Calculated properties

RbC2N7O6 (P-1), (010) slab, O-terminated, with O and N beneath | r2SCAN | tensile surface stress τ averaged over in-plane directions: 0.1 N/m
SrMg4Sn2 (P42/mnm), dilute Mn solute | r2SCAN (remark: it replaces Mg) | dissolution energy at saturation: 0.45 eV | solute relaxation volume: -8.1 Å³ per solute atom | solute magnetic moment: 4.2 μB